Calculated properties

Calculations on layered hexagonal (held flat) GaN with Mg on 4.17% of the cation sites and Zr on 4.17% of the cation sites (stress-free, one quasi-random Ga44Mg2Zr2N48 cell) with DFT-r2SCAN (remark: not checked against measurements) yield a lattice constant a of 3.332 Å and a c-axis lattice parameter of 4.725 Å.